Computed values

Ca3Pd2 in P4/mbm, (101) surface, 14.5 Å film; DFT-r2SCAN; density of states within about 0.2 eV of the Fermi level 0.496 states/eV per atom